At the r²SCAN+rVV10 level, the etch step *Nb + *F → NbF(g) (the Nb is an adatom, and takes F from the terrace) on Nb(110) whose terrace holds 0.8 F atoms per nm² (1.23 nm² cell) (remark: not checked against measurements; the open-shell product is less sure) shows a net reaction energy after product desorption of 5.36 eV, a product desorption energy of 4.89 eV and an E<sub>des</sub> of the product from its lowest-energy adsorbed state found of 5.07 eV. At the r²SCAN on r²SCAN+rVV10 geometries level, the reaction Si-N + NH3 → Si-NH2 + H-N of one molecule with one Si-N bond in amorphous-phase Si<sub>3</sub>N<sub>4</sub> (at one 1.74 Å bond picked as typical, with the attacked Si bonded to 4 N, and the leaving N to 3 Si at angles of 109° and 130° to the bond) (remark: the same calculation in r2SCAN+rVV10 missed its lab check on reaction energies; a learned potential made the glass; other bonds change too; the attacked bond doesn't fully break) shows an overall reaction energy from the free gas molecule and guest-free glass to the product (negative if downhill) of 1.93 eV. According to r²SCAN+rVV10, the reaction O-H* + Mo(NtBu)2(NMe2)2 → O-Mo(NtBu)2(NMe2)* + HNMe2 (Mo(NtBu)2(NMe2)2 = bis(tert-butylimido)bis(dimethylamido)molybdenum) at a full inhibitor layer of acetic acid (bound by AcOH + OH* → C2H3O2* + H2O; 3.4 per nm²), less one molecule per cell, on a-SiO<sub>2</sub> with a surface OH coverage of 4.1 per nm² (1.45 nm² cell) (remark: not checked against measurements; one patch of a glass that a learned potential made; the slab has a lower form) has a ΔE<sub>rxn</sub> (separated reactants → adsorbed products) of -1.46 eV. According to rev-vdW-DF2//r²SCAN+rVV10, the reaction Ru(tmm)(CO)3 → Ru(tmm)(CO)2* + CO* (Ru(tmm)(CO)3 = tricarbonyl(trimethylenemethane)ruthenium) at a full inhibitor layer of CF3COOH (bound by CF3COOH → C2O2F3* + ½ H2; 5.6 per nm²), less one molecule per cell, on bare (100) face of TiN (1.78 nm² cell) (remark: not checked against measurements) has a ΔE<sub>rxn</sub> (separated reactants → adsorbed products) of 0.89 eV. At the rev-vdW-DF2 level, the reaction Hacac* → acac* + H* on Si-terminated CoSi2(111) (Hacac: acetylacetone (enol), acac: acetylacetonate) (remark: not checked against measurements) shows a Δ<sub>r</sub>E for separately adsorbed species of -0.43 eV. According to rev-vdW-DF2//r²SCAN+rVV10, the ligand transfer F* + BBr3 → Br* + BFBr2, which hands Br to a top Ga atom (originally bonded to 3 F and 2 O) on surface-fluorinated β-Ga<sub>2</sub>O<sub>3</sub>(010), 11.6 F nm⁻² (1.37 nm² cell) (remark: not checked against measurements; the ligand ends on another atom; the surface is metastable, as it has a lower form) has an energy change of reaction, separated reactants to products after desorption of -1.12 eV. According to RPBE//rev-vdW-DF2, O<sub>2</sub>* → 2 O* on Cp-precovered Ru(0001) (1.9 Cp/nm²) (1.59 nm² cell) (remark: not checked against measurements; an adsorbed state may be short-lived) has a Δ<sub>r</sub>E for separately adsorbed species of -3.28 eV. At the rev-vdW-DF2//r²SCAN+rVV10 level, the reaction In(CH3)2* → InCH3* + CH3* (decomposition of an adsorbed fragment; the group's CH3 moves to a surface Ge atom that is bonded to its site, and its In atom bonds to a surface Ge atom that is two bonds from its site) at neighbouring atoms of two dimers in one row (Ge-In(CH3)2 and Ge-CH3) on otherwise bare Ge(001)-(2×1) (2.56 nm² cell) (remark: not checked against measurements; the surface rearranged as it relaxed) shows a reaction energy ΔE of -0.81 eV. At the optB88-vdW//rev-vdW-DF2 level, the reaction MoOCl<sub>3</sub>* + Zn* → MoOCl<sub>2</sub>* + ZnCl* on the Mo(110) surface (remark: this method puts whole depositions too far uphill) shows a Δ<sub>r</sub>E for separately adsorbed species of 0.20 eV. At the rev-vdW-DF2 level, adsorbed RuH<sub>2</sub> + adsorbed H → adsorbed RuH + adsorbed H<sub>2</sub> on Ru/Si-terminated CsCl-type RuSi(110) (remark: this method puts whole depositions too far uphill) shows a Δ<sub>r</sub>E for separately adsorbed species of 0.50 eV. At the rev-vdW-DF2 level, the reaction SiH2Cl2* → SiHCl2* + H* on Ni/Si-terminated NiSi(111) precovered with 1.9 acac per nm² (1.54 nm² cell, acac: acetylacetonate) (remark: not checked against measurements) shows a Δ<sub>r</sub>E for separately adsorbed species of -1.00 eV. At the PBE0-D3(BJ) on r²SCAN+rVV10 geometries level, the reaction Si-CH3 + CH3OH → Si-OCH3 + CH4 of one molecule with one Si-CH3 bond in hydrogenated a-SiCN containing 39 atom % H (Si<sub>36</sub>N<sub>22</sub>C<sub>28</sub>H<sub>54</sub> supercell) (at one 1.87 Å bond picked as typical, with the attacked Si bonded to 1 N and 3 C, and the leaving C to 3 H and 1 Si at angles of 111°, 111° and 112° to the bond) (remark: the same calculation in r2SCAN+rVV10 missed its lab check on reaction energies; the glass is a bond-switching model) shows a reaction energy (relative to the gas-phase molecule and pristine glass, by-product in the gas phase, negative if exothermic) of -1.24 eV. According to r²SCAN+rVV10, the reaction Mo(CO)6 → Mo(CO)5* + CO at a full inhibitor layer of trichloro(propyl)silane (bound by Si(nPr)Cl3 + H* → SiC3H7Cl2* + HCl; 2.7 per nm²), less one molecule per cell, on a-Al<sub>2</sub>O<sub>3</sub> with a surface OH coverage of 7.2 per nm² (1.11 nm² cell) (remark: not checked against measurements; one patch of a glass that a learned potential made; the separated products may be too high; the slab has a lower form) has a ΔE<sub>r</sub> for non-interacting reactants going to non-interacting products of 0.39 eV. At the r²SCAN+rVV10//rev-vdW-DF2 level, the elementary step HN(CH<sub>3</sub>)<sub>2</sub>* → CH<sub>3</sub>NHCH<sub>2</sub>* + H* on the Ni-terminated (100) surface of δ-Ni<sub>2</sub>Si (axes b < a < c) (remark: not checked against measurements) shows a Δ<sub>r</sub>E for separately adsorbed species of 0.50 eV. At the optB88-vdW//rev-vdW-DF2 level, the step c-[C(CH<sub>3</sub>)(SiH)CHCHCHCH](ad) → c-[C(CH<sub>3</sub>)(Si)CHCHCHCH](ad) + H(ad) on the Si-terminated (011) facet of PtSi (b < a < c) (remark: not checked against measurements) shows a Δ<sub>r</sub>E for separately adsorbed species of -0.24 eV. According to RPBE//rev-vdW-DF2, the reaction NO* → N* + O* on Si-terminated C54-TiSi2(111) (remark: not checked against measurements) has a Δ<sub>r</sub>E for separately adsorbed species of -3.04 eV.